With r2SCAN+rVV10, we obtain for a t-ZrO2 (001) slab in vacuum (P42/nmc, 6 cation layers) (-3% biaxially strained bare slab, indexed to a 3.6 × 3.6 × 5.2 Å cell) (remark: not checked against measurements) a mean cation Bader charge in cation layer 1 (counted from the surface, mean of both faces) of 2.59 e, a mean cation Bader charge in cation layer 2 (counted from the surface, mean of both faces) of 2.66 e and a mean cation Bader charge in cation layer 3 (counted from the surface, mean of both faces) of 2.67 e.

With r2SCAN+rVV10, we obtain for a substrate-free HfO2 film 6 cation layers thick, cut parallel to the (001) plane of the monoclinic P21/c crystal (HCl uptake: 1 per 26 Å² per face) (remark: not checked against measurements) a mean cation Bader charge in cation layer 1 (counted from the surface, mean of both faces) of 2.61 e, a mean cation Bader charge in cation layer 2 (counted from the surface, mean of both faces) of 2.65 e and a mean cation Bader charge in cation layer 3 (counted from the surface, mean of both faces) of 2.65 e.